Simulation summary

formula & space group & theory & result \\
\hline
HfO10Sr4Ti2 & Cmcm & HSE06 & theoretical band gap with spin-orbit coupling 3.56 eV; density 5.82 g/cm³; energy above competing phases 22 meV/atom \\
Be23GeTe32Zn8 & P-42m & r2SCANh & theoretical band gap with spin-orbit coupling 1.72 eV; density 5.20 g/cm³; energy above competing phases 40 meV/atom \\
AtTl & Cmcm & HSE06+D3 & theoretical band gap with spin-orbit coupling 1.15 eV; energy above competing phases -161 meV/atom \\
InLiMg14S15Se & P4mm & HSE06 & theoretical band gap with spin-orbit coupling 2.71 eV; density 2.97 g/cm³; energy above competing phases 30 meV/atom \\
Ag4AsHg4O16V3 & Cmc2_1 & HSE06 & theoretical band gap with spin-orbit coupling 2.70 eV \\
C12GeSi11 & P3m1 & HSE06+D3 & theoretical band gap with spin-orbit coupling 3.07 eV; density 3.57 g/cm³; energy above competing phases 30 meV/atom \\
Be12PoSe15Zn4 & Cm & r2SCANh & theoretical band gap with spin-orbit coupling 2.47 eV; density 4.83 g/cm³; energy above competing phases 56 meV/atom \\
B17N18Ta & Cm & HSE06+D3 & theoretical band gap with spin-orbit coupling 1.29 eV; density 3.13 g/cm³; energy above competing phases 225 meV/atom \\
AgTh2Nb3O12 & C2/c & HSE06 & theoretical band gap with spin-orbit coupling 4.25 eV \\
Mg13Cd7Zn14SnSe35 & P1 & HSEsol & theoretical band gap with spin-orbit coupling 1.32 eV; density 4.64 g/cm³; energy above competing phases 39 meV/atom \\
InLa18O36Sn4V & P3 & HSE06 & theoretical band gap with spin-orbit coupling 1.35 eV \\
Be8HgSe12Zn3 & Cm & r2SCANh & theoretical band gap with spin-orbit coupling 2.94 eV; density 5.06 g/cm³; energy above competing phases 46 meV/atom \\
AgIn23S48Sb8 & Pm & HSEsol & theoretical band gap with spin-orbit coupling 0.98 eV; density 4.77 g/cm³; energy above competing phases 54 meV/atom \\
CsK5B12O20Br2 & Pm & PBE0 & theoretical band gap with spin-orbit coupling 6.92 eV; density 2.88 g/cm³ \\
Ag5In5Sn2(SO4)12 & P2/m & HSE06 & theoretical band gap with spin-orbit coupling 3.62 eV; density 3.98 g/cm³; energy above competing phases 28 meV/atom \\
Cl24Li6NaPb8 & C2 & HSEsol & theoretical band gap with spin-orbit coupling 1.45 eV; energy above competing phases 66 meV/atom \\
AuMg23O48ReW7 & P1 & r2SCANh & theoretical band gap with spin-orbit coupling 1.90 eV; density 6.08 g/cm³; energy above competing phases 91 meV/atom \\
Ba4HfO12Ti3 & I4mm & HSE06 & theoretical band gap with spin-orbit coupling 3.60 eV \\
Ga7O48Pd2Sc23 & P1 & HSE06 & theoretical band gap with spin-orbit coupling 2.59 eV; energy above competing phases 31 meV/atom \\
Bi15CuMoO56Ti15 & P1 & HSE06 & theoretical band gap with spin-orbit coupling 1.64 eV \\
TlIn2GaO4(OH)4 & P21 & HSE06+D3 & theoretical band gap with spin-orbit coupling 2.93 eV; density 6.93 g/cm³; energy above competing phases 25 meV/atom \\
K16PdS40Ti15 & P1 & r2SCANh & theoretical band gap with spin-orbit coupling 1.99 eV; density 2.47 g/cm³; energy above competing phases 36 meV/atom \\
FeK8S16Sb7 & P-1 & HSE06 & theoretical band gap with spin-orbit coupling 1.96 eV \\
Ba5C2Hf3O10 & Pmma & HSE06 & theoretical band gap with spin-orbit coupling 3.69 eV \\
Nb3O22S4V & P2 & HSE06 & theoretical band gap with spin-orbit coupling 2.73 eV \\
BFe2O6Rh & P2_12_12_1 & r2SCAN+U & theoretical band gap with spin-orbit coupling 1.61 eV \\
GeRb12S24Zn17 & C2 & HSE06 & theoretical band gap with spin-orbit coupling 2.55 eV \\
Be8CuInS16Zn6 & R3m & r²SCAN & theoretical band gap with spin-orbit coupling 1.46 eV \\
ClPSSeZn4 & I-4 & HSE06 & theoretical band gap with spin-orbit coupling 2.62 eV; energy above competing phases 19 meV/atom \\
Ag8N16NbP7 & P-4 & r2SCANh & theoretical band gap with spin-orbit coupling 2.67 eV; energy above competing phases 134 meV/atom \\
Ta4VO5(AsO4)5 & P4/n & HSE06 & theoretical band gap with spin-orbit coupling 3.55 eV \\
GeMg7Mo16O56 & P1 & HSE06 & theoretical band gap with spin-orbit coupling 3.35 eV; density 3.36 g/cm³; energy above competing phases 28 meV/atom \\